Computed values

| Formula | Case | Functional | Remark | Net s spin on the atom (in its PAW sphere) [electrons] | Net p spin on the atom (in its PAW sphere) [electrons] | Net d spin on the atom (in its PAW sphere) [electrons] |
|---|---|---|---|---|---|---|
| amorphous InGaZnO₄ (a-InGaZnO₄) | Ga atom (neighbours O at 1.82, 1.86 and 1.90 Å; H at 1.60 Å; nearest metal In at 3.17 Å; 1.6 Å from the defect) at an O vacancy holding one H (charge 0; as H on metal; the missing O was bonded to 1 In, 1 Ga and 1 Zn; nearest metals Ga at 1.8 Å, In at 2.0 Å, Zn at 2.5 Å, Zn at 2.8 Å and Ga at 3.6 Å) | HSE06 on r2SCAN geometries | a learned potential made the glass; it may ionize in a larger cell; this form is never the stable one in HSE06 | -0.004 | 0.004 | 0.010 |